Computed values

r²SCAN+rVV10 run on Pd(111) on TaN(10−10) (tungsten carbide structure) finished: spacing = 1.98 Å
r²SCAN+rVV10 run on Ti(0001) on MgB-terminated MgB2(10−14) finished: spacing = 1.52 Å
r²SCAN+rVV10 run on Y(0001) on LaOBr(001) (matlockite structure) finished: spacing = 2.41 Å
r²SCAN+rVV10 run on Ni(111) on Li2O(110) finished: spacing = 2.13 Å
r²SCAN+rVV10 run on Au(111) on ScN(001) finished: spacing = 2.75 Å
r²SCAN+rVV10 run on Cu(111) on ZnWO4(010) finished: spacing = 2.10 Å
r²SCAN+rVV10 run on Au(001) on Li2O(111) (antifluorite structure) finished: spacing = 2.32 Å
r²SCAN+rVV10 run on Pd(111) on La2O3(0001) finished: spacing = 2.23 Å
r²SCAN+rVV10 run on Ir(111) on rutile-type TiO2(101) finished: spacing = 1.75 Å
r²SCAN+rVV10 run on Au(001) on MgO(110) finished: spacing = 2.35 Å
r²SCAN+rVV10 run on Ru(0001) on NbN(110) finished: spacing = 2.06 Å
r²SCAN+rVV10 run on Ni(001) on AlF3(10−10) finished: spacing = 2.30 Å
r²SCAN+rVV10 run on Au(001) on LaAlO3(11−20) finished: spacing = 2.01 Å
r²SCAN+rVV10 run on Co(0001) on LaScO3(001) finished: spacing = 1.73 Å
r²SCAN+rVV10 run on Ta(110) on GeO2(101) (rutile structure) finished: spacing = 1.53 Å
r²SCAN+rVV10 run on Ta(110) on Ni2Si(100) finished: spacing = 1.75 Å
r²SCAN+rVV10 run on In(101) on Hf-terminated SrHfO3(010) finished: spacing = 2.58 Å
r²SCAN+rVV10 run on Cd(0001) on C(0001) (graphite structure) finished: spacing = 3.52 Å
r²SCAN+rVV10 run on Cu(001) on SnO2(100) finished: spacing = 1.21 Å
r²SCAN+rVV10 run on Al(111) on Mo2C(101) finished: spacing = 1.63 Å
r²SCAN+rVV10 run on Pt(001) on tetragonal zirconia-type ZrO2(001) finished: spacing = 1.81 Å
r²SCAN+rVV10 run on Re(0001) on Ti-terminated Ti2AlC(0001) finished: spacing = 2.38 Å
r²SCAN+rVV10 run on Pd(111) on YTaO4(010) finished: spacing = 2.19 Å
r²SCAN+rVV10 run on Ca(111) on AlN(11−20) finished: spacing = 2.15 Å